DFT results

[DFT-r2SCAN] AlN (P63mc), ordered alloy with Mg on 1 of 8 Al sites, wurtzite structure, neutral Al7MgN8 cell of symmetry P3m1, in shear on (10-10) along [-12-10], other stresses relaxed (remark: not checked against measurements; earlier instabilities weren't tested): ideal shear strength (first peak of the true stress) = 14.9 GPa, engineering shear strain at the peak stress = 21 %, change in the ideal shear strength from the pure host's = -25.3 %